Computed values

YZr3 (Pmm2) / DFT (LDA) (remark: doubtful: it includes the strain energy of another functional's geometry) / heat of formation: 0.09 eV per atom